Calculated properties

With ωB97M-V//ωB97X-D3(BJ), we obtain for gaseous ZnCp2 (name: bis(cyclopentadienyl)zinc) a Zn 4s share of the extra electron's orbital in the rearranged anion of 56 %, a C 2p share of the extra electron's orbital in the rearranged anion of 25 %, a share of the extra electron's orbital in the rearranged anion that lies outside the free atoms' occupied shells of 16 % and a root-mean-square radius of the extra electron's orbital in the rearranged anion of 2.3 Å.
Calculations on gaseous Zn(O2CH)2 (name: bis(formato)zinc) with ωB97M-V//ωB97X-D3(BJ) yield a Zn 4s share of the extra electron's orbital in the rearranged anion of 59 %, a O 2p share of the extra electron's orbital in the rearranged anion of 16 %, a share of the extra electron's orbital in the rearranged anion that lies outside the free atoms' occupied shells of 20 % and a root-mean-square radius of the extra electron's orbital in the rearranged anion of 1.9 Å.